Relaxed structures from a DFT study of interstitial O near the interface of amorphous Al2O3 on β-Ga2O3(-201)

They can include metastable forms and reference structures, such as a clean host or a free molecule. Learned potentials proposed many of the starting structures, and made any amorphous part.

A periodic cell (Al96Ga120O325), relaxed in HSE06:
541
Lattice="10.9108 10.5813 0 -10.2616 10.5813 0 0 0 25.3893" pbc="T T T"
Al 0.468 9.934 0.032
Al 0.788 20.522 0.026
Ga -4.621 8.688 0.115
Ga 5.967 8.685 0.111
Ga 3.67 6.66 0.218
Ga 3.996 17.239 0.223
Ga -0.716 2.255 0.35
Ga 1.684 4.237 0.436
Ga -2.429 10.729 0.425
Ga 8.153 10.728 0.418
Ga -0.388 12.835 0.36
Ga 2.008 14.819 0.445
O 3.371 4.856 0.815
O -5.143 6.943 0.77
O 5.442 6.943 0.768
O 3.694 15.436 0.823
O -2.982 9.079 1.024
O 7.604 9.077 1.02
O 0.983 2.67 1.07
O 0.399 5.517 1.066
O -5.825 9.954 1.102
O 4.76 9.955 1.101
O 1.308 13.252 1.081
O 0.722 16.099 1.073
O -2.196 6.132 1.161
O 9.914 11.048 1.171
O -0.67 11.05 1.178
O -6.378 12.492 1.233
O 4.203 12.49 1.239
O -4.058 14.598 1.155
O 6.524 14.599 1.16
O -1.873 16.714 1.168
O 2.607 7.693 1.289
O -0.101 8.494 1.316
O -8.743 10.426 1.314
O 1.843 10.427 1.322
O -3.613 12.017 1.258
O 6.97 12.015 1.258
O 2.931 18.272 1.291
O 0.222 19.073 1.315
O -1.783 3.384 1.408
O -1.45 13.967 1.418
Ga -4.143 5.886 2.012
Ga -3.818 16.469 2.012
Ga -5.928 14.342 2.078
Ga 4.656 14.342 2.084
Ga 1.033 7.192 2.248
Ga -1.902 8.028 2.182
Ga -7.376 9.278 2.159
Ga 3.211 9.278 2.162
Ga -8.195 12.181 2.224
Ga 2.393 12.183 2.235
Ga -1.58 18.607 2.181
Ga 1.357 17.77 2.251
Ga -5.201 11.374 2.412
Ga 5.383 11.374 2.416
Ga -1.222 4.949 2.474
Ga -2.998 13.481 2.478
Ga 7.583 13.48 2.477
Ga -0.894 15.528 2.485
Ga 0.25 10.11 2.63
Ga 0.571 20.686 2.624
O 2.75 3.214 3.145
O 4.926 5.315 3.11
O -3.478 7.365 3.138
O 7.105 7.365 3.138
O 5.252 15.896 3.115
O 3.076 13.795 3.157
O -0.702 6.715 3.258
O -6.955 10.968 3.289
O 3.63 10.968 3.297
O -4.765 13.107 3.328
O 5.818 13.105 3.332
O -0.377 17.294 3.264
O -2.931 4.636 3.356
O 2.066 6.03 3.423
O -6.304 8.185 3.413
O 4.28 8.185 3.413
O 1.473 8.833 3.414
O -1.341 9.454 3.446
O 9.242 9.451 3.441
O -2.605 15.217 3.363
O 2.392 16.609 3.429
O 1.799 19.412 3.408
O 0.608 1.08 3.466
O -4.136 10.255 3.503
O 6.444 10.252 3.502
O 0.937 11.663 3.483
O -0.077 3.926 3.557
O -1.944 12.347 3.601
O 8.636 12.343 3.591
O 0.252 14.508 3.573
Ga 3.775 6.495 3.952
Ga -4.607 8.536 4.007
Ga 5.977 8.534 4.012
Ga 4.101 17.078 3.955
Ga -0.592 2.263 4.136
Ga 1.645 4.357 4.054
Ga 8.105 10.682 4.149
Ga 1.975 14.939 4.072
Ga -2.477 10.685 4.157
Ga -0.264 12.847 4.158
Ga -0.841 6.878 5.131
Ga -7.081 11.096 5.149
Ga -0.514 17.449 5.138
Ga -3.039 4.762 5.205
Ga 3.505 11.099 5.157
Ga -4.892 13.222 5.188
Ga 5.689 13.222 5.192
Ga -2.713 15.341 5.215
Ga 1.694 19.527 5.249
Ga 1.367 8.953 5.255
O -1.333 5.202 5.714
O 0.84 7.275 5.735
O -7.529 9.424 5.736
O 3.055 9.428 5.742
O -5.377 11.532 5.698
O 5.206 11.533 5.708
O -3.198 13.655 5.748
O 7.385 13.657 5.739
O -1.007 15.776 5.729
O 1.168 17.85 5.733
O 1.481 4.485 5.916
O 3.659 6.601 5.857
O -4.727 8.699 5.889
O 5.855 8.7 5.892
O -8.228 12.289 5.934
O -6.043 14.415 5.94
O 4.542 14.414 5.949
O 1.815 15.062 5.935
O -3.862 16.535 5.949
O 3.989 17.18 5.861
O -0.74 2.381 5.98
O -4.183 5.952 5.953
O -1.982 8.047 5.954
O 0.197 10.162 5.998
O -2.581 10.832 5.997
O 7.993 10.824 5.988
O 2.376 12.288 5.973
O -0.401 12.967 6.006
O -1.664 18.614 5.959
O 0.511 20.734 5.971
Ga 2.649 3.248 6.943
Ga 4.841 5.378 6.943
Ga 1.887 6.23 6.95
Ga -6.499 8.344 6.933
Ga 4.086 8.347 6.931
Ga 5.167 15.959 6.945
Ga 0.479 1.128 6.963
Ga -0.319 4.139 6.975
Ga -3.542 7.484 6.956
Ga 7.042 7.473 6.967
Ga -1.365 9.585 6.994
Ga 9.215 9.577 6.98
Ga -4.345 10.475 6.965
Ga 6.242 10.471 6.966
Ga 0.816 11.714 6.998
Ga -2.17 12.604 7.022
Ga 8.412 12.602 7.003
Ga 2.994 13.829 6.975
Ga 0.01 14.718 7
Ga 2.212 16.806 6.957
O 2.51 7.781 7.946
O 2.834 18.361 7.939
O 0.88 2.894 7.963
O -1.878 3.571 7.997
O 3.085 5.023 7.97
O 0.332 5.657 7.992
O -5.319 7.125 7.975
O 5.262 7.128 7.966
O -3.138 9.223 7.984
O 7.441 9.215 7.988
O -5.892 9.89 7.952
O 4.699 9.888 7.965
O 9.613 11.35 7.988
O -0.965 11.364 8.022
O -3.742 12.024 7.986
O 6.851 12.021 7.987
O 1.234 13.484 7.998
O -1.55 14.147 8.025
O 3.42 15.605 7.989
O 0.656 16.242 7.993
O -6.583 12.749 8.142
O -2.51 6.417 8.213
O -0.325 8.518 8.223
O -8.749 10.631 8.184
O 1.859 10.639 8.218
O 4.036 12.765 8.208
O -4.375 14.899 8.209
O 6.206 14.895 8.21
O -2.198 16.977 8.239
O -0.01 19.091 8.209
Ga -7.056 11.076 8.732
Ga -4.916 13.224 8.728
Ga -3.024 4.759 8.802
Ga -0.819 6.845 8.793
Ga 1.371 8.959 8.779
Ga 3.555 11.081 8.762
Ga 5.717 13.221 8.783
Ga -0.503 17.421 8.793
Ga 1.685 19.534 8.76
Ga -2.7 15.317 8.856
Ga 0.734 3.034 9.821
Ga 2.934 5.142 9.841
Ga -5.418 7.25 9.844
Ga 5.152 7.264 9.829
Ga -3.232 9.342 9.846
Ga 9.491 11.474 9.844
Ga 7.337 9.334 9.854
Ga -1.072 11.508 9.885
Ga 1.127 13.623 9.858
Ga 3.31 15.73 9.86
O 2.43 3.458 10.341
O 0.27 1.347 10.376
O 4.638 5.592 10.373
O -3.725 7.671 10.416
O 6.847 7.657 10.419
O -1.555 9.815 10.41
O 9.023 9.792 10.4
O 0.642 11.936 10.396
O 2.825 14.047 10.404
O 5 16.163 10.428
O -0.403 4.234 10.619
O -6.582 8.429 10.621
O 3.992 8.432 10.624
O 1.249 9.09 10.637
O -4.424 10.529 10.579
O 6.182 10.546 10.609
O -7.195 11.187 10.581
O 3.452 11.21 10.62
O 8.344 12.679 10.621
O -5.087 13.288 10.558
O 5.621 13.339 10.646
O -0.016 14.837 10.627
O 1.568 19.662 10.616
O -3.126 4.886 10.668
O 1.81 6.332 10.68
O -0.929 6.994 10.659
O -2.211 12.711 10.703
O -2.792 15.419 10.74
O 2.164 16.921 10.667
O -0.594 17.57 10.654
Ga -1.94 3.643 11.645
Ga -5.979 9.981 11.625
Ga 4.635 9.973 11.623
Ga -8.938 10.85 11.595
Ga 1.671 10.869 11.641
Ga -3.838 12.057 11.556
Ga 6.802 12.088 11.635
Ga -6.786 12.975 11.597
Ga 0.227 5.762 11.673
Ga -2.703 6.639 11.719
Ga 2.436 7.877 11.671
Ga -0.512 8.753 11.678
Ga 3.881 12.987 11.651
Ga -1.492 14.25 11.709
Ga 6.03 15.113 11.707
Ga -4.691 15.151 11.677
Ga 0.606 16.366 11.693
Ga -2.387 17.187 11.726
Ga 2.778 18.459 11.661
Ga -0.193 19.306 11.652
O 3.957 4.006 12.544
O 0.1 10.308 12.625
O -8.329 12.39 12.588
O 2.368 12.377 12.645
O -3.952 13.665 12.647
O 0.422 20.863 12.605
O -4.267 6.073 12.703
O -2.074 8.189 12.665
O -7.735 9.604 12.658
O 2.869 9.616 12.669
O -5.648 11.683 12.661
O 5.082 11.746 12.708
O 7.258 13.881 12.731
O 4.465 14.54 12.656
O -3.987 16.635 12.683
O -1.757 18.75 12.65
O -0.901 2.573 12.825
O -1.482 5.428 12.767
O 0.667 7.561 12.797
O -4.905 8.92 12.838
O 5.669 8.903 12.839
O -2.755 11.036 12.806
O 7.838 11.016 12.831
O -0.4 13.131 12.795
O -1.074 16.058 12.778
O 1.019 18.14 12.777
O 1.218 4.695 12.881
O 1.655 15.272 12.861
O 3.436 6.859 12.966
O 3.797 17.44 12.952
Ga -1.069 11.526 13.344
Ga 9.531 11.473 13.343
O -2.744 13.972 13.284
Ga 0.794 2.991 13.374
Ga 7.354 9.345 13.414
Ga -3.227 9.38 13.417
Ga 1.237 13.585 13.409
Ga 2.891 5.171 13.455
Ga -5.419 7.284 13.467
Ga 5.141 7.267 13.474
Ga 3.32 15.744 13.457
Al -7.78 9.752 14.424
Al 2.796 9.751 14.437
Al -5.612 11.808 14.454
Al 5.034 11.785 14.509
Al 7.241 13.959 14.527
Al -1.42 5.492 14.582
Al 0.551 7.68 14.61
Al -1.042 16.153 14.6
Al 0.921 18.268 14.589
O -6.133 10.164 14.942
O 4.459 10.159 14.937
O -4 12.247 14.978
O 6.656 12.338 14.989
O -2.016 3.88 15.067
O 0.196 6.008 15.126
O -8.957 10.836 15.139
Al -3.132 13.842 15.101
O 0.59 16.616 15.129
O 0.738 2.906 15.204
O 2.151 8.269 15.168
O 1.648 10.858 15.159
O -1.171 11.6 15.181
O 9.421 11.563 15.181
O 1.19 13.517 15.241
O -1.438 14.568 15.204
O 6.026 15.103 15.216
O 2.513 18.844 15.16
O 2.898 5.054 15.264
O -2.556 6.665 15.31
O -5.228 7.369 15.316
O 5.354 7.372 15.316
O -3.301 9.463 15.275
O 7.273 9.499 15.255
O -6.731 12.905 15.349
O -4.505 15.06 15.329
O 3.262 15.641 15.264
O -2.222 17.281 15.33
O -0.615 8.783 15.439
O 3.922 12.894 15.368
O -0.258 19.358 15.395
Al -4.137 6.059 15.917
Al -3.802 16.667 15.939
Al -8.393 12.304 15.998
Al 2.28 12.297 15.992
Al -3.032 11.226 16.132
Al 7.653 11.262 16.113
Al -6.172 14.484 16.109
Al 4.436 14.491 16.115
Al -0.924 2.74 16.204
Al -5.024 9.049 16.17
Al 5.576 9.063 16.168
Al -0.13 10.414 16.199
Al 10.52 10.372 16.165
Al -0.435 13.419 16.207
Al -2.137 8.218 16.38
Al 8.477 8.312 16.43
Al 1.384 5.187 16.453
Al 1.772 15.786 16.461
O -2.515 13.081 16.776
Al 2.322 8.36 16.972
Al 2.675 18.92 16.959
O 0.118 1.386 17.119
O -4.622 10.677 17.085
O 5.971 10.72 17.054
O 8.318 12.848 17.054
O -0.076 4.185 17.18
O 8.729 10.212 17.238
O 0.394 12.008 17.154
O 0.368 14.784 17.233
O -3.815 8.074 17.344
O 6.765 8.099 17.342
O -6.628 9.048 17.264
O 3.945 9.071 17.257
O -1.889 10.367 17.287
O 2.672 4.209 17.434
O -3.638 5.254 17.393
O 1.504 6.82 17.35
O 3.069 14.808 17.433
O -3.341 15.888 17.449
O 1.874 17.394 17.372
O 1.026 9.516 17.452
O -7.652 11.623 17.542
O 1.374 20.057 17.454
O 2.936 11.643 17.558
O -1.275 7.193 17.708
O -5.17 14.1 17.722
O 5.466 14.094 17.688
O -0.922 17.792 17.709
Al -6.173 10.718 17.913
Al 4.426 10.732 17.915
Al -3.312 14.045 18.099
Al 7.327 13.978 18.087
Al -9.181 11.026 18.286
Al 1.396 11.057 18.288
Al -2.368 5.94 18.37
Al -2.013 16.543 18.369
Al 3.803 4.13 18.747
Al 0.329 7.417 18.701
Al 4.192 14.709 18.746
Al 0.68 18.018 18.704
Al 8.131 11.109 18.824
Al -0.351 4.106 18.909
Al -2.478 11.062 18.898
Al 0.005 14.707 18.935
O -1.751 14.828 18.926
O -2.102 4.252 18.973
Al -3.953 8.251 19.118
Al 6.645 8.268 19.115
O -3.576 12.499 19.133
O 6.976 12.491 19.173
O 0.122 5.747 19.56
O 2.116 7.922 19.625
O 0.446 16.348 19.578
O 2.44 18.496 19.65
O 4.168 5.573 19.679
O -3.098 6.791 19.732
O -5.655 8.345 19.716
O 4.938 8.342 19.712
O 7.561 9.627 19.712
O -5.871 11.033 19.658
O 4.704 11.029 19.663
O 4.525 16.155 19.685
O -2.75 17.391 19.73
O -3.037 9.593 19.752
O 0.47 2.877 19.86
O -0.273 8.584 19.931
O -1.126 11.253 19.945
O 9.477 11.265 19.896
O 0.798 13.458 19.879
O 0.058 19.176 19.931
O -9.086 10.767 19.955
O 1.486 10.772 19.954
O -6.774 13.523 20.012
O 3.825 13.527 20.008
Al -6.967 7.184 20.134
Al 3.615 7.19 20.126
Al 5.561 12.647 20.28
Al -5.019 12.655 20.252
Al 1.94 3.064 20.828
Al 1.247 9.117 20.839
Al -6.159 9.723 20.794
Al 4.43 9.717 20.792
Al 2.279 13.648 20.832
Al -0.056 1.277 20.909
Al -1.506 9.584 20.905
Al 9.071 9.605 20.872
Al 0.272 11.855 20.926
O -4.436 14.305 20.947
Al 1.569 19.701 20.85
O 6.144 14.3 20.98
Al 5.035 5.302 21.337
Al 0.328 5.812 21.311
Al 0.657 16.405 21.324
Al -2.593 6.488 21.407
Al 5.364 15.882 21.357
Al -2.263 17.078 21.406
O 1.668 4.654 21.673
O 1.997 15.24 21.678
O -1.343 5.228 21.841
O -6.485 6.868 21.815
O 4.101 6.867 21.807
O -7.658 9.439 21.767
O 2.928 9.431 21.76
O -1.017 15.812 21.843
O -1.922 8.016 21.937
O 0.035 10.23 21.938
O -1.6 18.61 21.931
O 0.349 20.825 21.923
O 1.565 1.825 21.962
O 0.914 7.308 22.004
O -4.82 12.058 21.95
O 5.74 12.053 21.975
O 1.903 12.407 21.967
O 1.236 17.9 22.019
O -4.171 6.243 22.088
O 6.414 6.24 22.073
O -5.037 9.326 22.085
O 5.553 9.321 22.082
O -1.092 2.207 22.243
O -2.427 10.523 22.348
O 8.153 10.538 22.328
O -0.76 12.784 22.256
O 4.296 4.399 22.75
Al -4.643 13.712 22.749
Al 5.49 7.648 22.823
Al -5.097 7.653 22.829
Al -4.091 10.65 22.752
Al 6.494 10.648 22.752
Al 5.935 13.711 22.767
O 4.617 14.987 22.773
Al -1.697 3.729 22.907
Al -1.366 14.312 22.91
Al 2.657 4.758 23.167
Al -0.987 11.221 23.231
Al 9.593 11.225 23.218
Al 2.977 15.341 23.178
O -3.394 3.694 23.498
O -3.066 14.273 23.488
Al -7.477 9.415 23.557
Al 3.109 9.412 23.553
Al 1.733 1.722 23.683
Al 0.985 7.368 23.733
Al -1.955 8.297 23.681
Al 2.062 12.302 23.69
Al 1.307 17.953 23.747
Al -1.63 18.878 23.675
O -3.665 7.974 23.99
O 6.923 7.967 23.985
O 2.061 3.411 24.147
O -7.208 11.118 24.101
O 3.379 11.113 24.104
O 2.208 6.134 24.211
O -0.714 7.042 24.245
O -6.312 8.17 24.188
O 4.275 8.167 24.183
O 2.379 13.992 24.156
O 2.529 16.717 24.221
O -0.393 17.623 24.249
O 1.535 8.948 24.264
O 1.858 19.535 24.266
O 0.237 1.027 24.362
O -0.839 4.148 24.414
O -1.161 9.724 24.415
O 9.422 9.726 24.404
O 0.566 11.606 24.369
O -4.988 12.994 24.394
O 5.597 12.993 24.409
O -0.516 14.732 24.419
O -4.393 10.501 24.501
O 6.196 10.495 24.502
O 8.584 12.248 24.681
O -1.999 12.25 24.686
Al 4.816 11.549 25.149
Al -5.772 11.555 25.142
Al -3.445 13.454 25.145
Al 7.143 13.454 25.152
Al -1 5.658 25.299
Al -0.678 16.241 25.306
